First-principles data

Formula & Space group & Functional & Result \\
\hline
Ca$_2$ScPd$_4$Ge$_3$ & P$\bar{4}$m2 & MACE-MPA-0 (machine-learned potential) & elastic constant C44 24.28 GPa; Poisson's ratio (Hill average) 0.367 \\
Zr$_3$TaC$_2$ & P$\bar{3}$m1 & MACE-MPA-0 (machine-learned potential) & elastic constant C44 18.29 GPa; highest zone-centre vibration of the computed cell 547.5 cm⁻¹; energy of mixing from Ta2C and Zr2C in the P-3m1 structure 27.09 meV/atom; Poisson's ratio (Hill average) 0.340 \\